Q: What does HSE06 ΔSCF on r2SCAN+rVV10 geometries give for a surface Al atom (bonded to 5 O, and to N of the adsorbate; 1.9 Å below the adsorbate-free surface's top heavy atom) beside intact adsorbed benzotriazole on amorphous Al2O3 bearing 7.2 OH groups per square nanometer (0.90 nm⁻² coverage) (remark: its lab check passed, but had no case like this; one small patch, and a learned potential made the glass; the surface is metastable, as it has a lower form)?
A: The Al 2p3/2 binding energy shift relative to the substrate peak is 0.55 eV.